Computed values

hexagonal ordered Cr2In0.5Ga0.5N in P-6m2, hexagonal was studied in r2SCAN, where its resistivity times mean free path along worst axis equals 63.4 ×10⁻¹⁶ Ω m².
Within r2SCAN, orthorhombic ZrTi2Rh in Immm, orthorhombic is found to have a resistivity times mean free path along worst axis of 27.3 ×10⁻¹⁶ Ω m².
Sc5MgIr6 in Immm was studied in r2SCAN, where its resistivity times mean free path along worst axis equals 18.2 ×10⁻¹⁶ Ω m².
orthorhombic Mg2ZrZn in Pmmm, orthorhombic was studied in r2SCAN, where its resistivity times mean free path along worst axis equals 30.7 ×10⁻¹⁶ Ω m².
Within r2SCAN, orthorhombic SrNiIn in Pnma, orthorhombic is found to have a resistivity times mean free path along worst axis of 33.3 ×10⁻¹⁶ Ω m².
Within r2SCAN, orthorhombic Ti5Si2Bi2 in Cmce, orthorhombic is found to have a resistivity times mean free path along worst axis of 32.3 ×10⁻¹⁶ Ω m².
Within r2SCAN, tetragonal Nb2AuAl in I4/mmm, tetragonal is found to have a resistivity times mean free path along worst axis of 15.4 ×10⁻¹⁶ Ω m².
Within r2SCAN, hexagonal YZrNi4Ga2 in P-6m2, hexagonal is found to have a resistivity times mean free path along worst axis of 19.4 ×10⁻¹⁶ Ω m².
Within r2SCAN, rhombohedral Ca3Pt7Cu2 in R-3m, rhombohedral is found to have a resistivity times mean free path along worst axis of 25.2 ×10⁻¹⁶ Ω m².
Ba4HgIn in P4/mmm was studied in r2SCAN, where its resistivity times mean free path along worst axis equals 124 ×10⁻¹⁶ Ω m² and its spin polarisation of current equals -7 %.
Within r2SCAN, monoclinic Y2Sc3S6 in C2/m, monoclinic is found to have a resistivity times mean free path along worst axis of 19.9 ×10⁻¹⁶ Ω m².
hexagonal CaMo6Te6 in P-6, hexagonal was studied in r2SCAN+rVV10, where its resistivity times mean free path along worst axis equals 490 ×10⁻¹⁶ Ω m².
tetragonal SrMg2Pd2 in I4/mmm, tetragonal was studied in r2SCAN, where its resistivity times mean free path along worst axis equals 16.9 ×10⁻¹⁶ Ω m².
Within r2SCAN, NiTeSe3 in C2/m is found to have a resistivity times mean free path along worst axis of 39.1 ×10⁻¹⁶ Ω m².
orthorhombic Cu5Au in Amm2, orthorhombic was studied in r2SCAN, where its resistivity times mean free path along worst axis equals 9.21 ×10⁻¹⁶ Ω m².
tetragonal Sc2ZrPd3 in P4/mmm, tetragonal was studied in r2SCAN, where its resistivity times mean free path along worst axis equals 14.8 ×10⁻¹⁶ Ω m².